Computed values

Task: estimate the r2SCAN result for D022 TiAl3 in I4/mmm.
Answer: modulus of rigidity (G) 97 GPa and elastic modulus 228 GPa
Measurements on it find a shear modulus of 93 GPa (tI8, polycrystal, average of single-crystal constants) and a Young's modulus of 220 GPa (nanoindentation).